| Compound | Space group | Case | Functional | Remark | Result |
|---|---|---|---|---|---|
| Ti (titanium) | P63/mmc, no. 194 | freestanding 2.32-nm-thick (0001)-oriented thin film, 10-layer slab | PBEsol on rescaled r2SCAN geometries | this method missed its lab check on elements' work functions | Φ 4.52 eV |
| reaction Si2H6* → 2 SiH3* on Ru/Si-terminated CsCl-type RuSi(110) precovered with 2.1 tmm per nm² | - | 0.97 nm² cell, tmm: trimethylenemethane | rev-vdW-DF2 | not checked against measurements; an adsorbate has partly split; it may split as it lands | reaction energy for separately adsorbed reactants and products -0.41 eV |
| ZrF3 adsorbate on D0₂₃-type ZrAl3(110), Al termination | - | - | detailed balance with unit sticking on r2SCAN+rVV10//rev-vdW-DF2 | the same calculation in rev-vdW-DF2 missed its lab check on binding energies | common logarithm of the desorption rate coefficient k_des in s⁻¹ at 200 °C -13.0; common logarithm of the desorption rate coefficient k_des in s⁻¹ at 300 °C -7.6; common logarithm of the desorption rate coefficient k_des in s⁻¹ at 400 °C -3.9 |
| amorphous InGaZnO4 (cooled at 270 K/ps) | - | O atom (bonded to 2 In, 1 Ga and 1 Zn; to 2 In and 1 Ga without the defect; 3.02 Å from the defect) at an O vacancy with one H 3.6 Å away (charge -1; as H on metal; the missing O was bonded to 2 In and 1 Ga; the metals nearest to the vacant site are Zn at 1.5 Å, In at 1.9 Å, Zn at 2.1 Å, Zn at 2.6 Å and Ga at 3.0 Å) | r2SCAN meta-GGA | not checked against measurements; a learned potential made the glass; metals trap two of the electrons, and in HSE06 such forms are almost never as stable as charge +1; includes a lasting rearrangement of the glass; without the cell's charged background, about 0.2 eV higher per unit of positive charge; with the core hole its sign may differ | ΔE_B(O 1s, initial state) with respect to the pristine-film O average 0.03 eV; initial-state contribution to the O 1s binding energy shift, referenced to the same atom with no defect present 0.29 eV |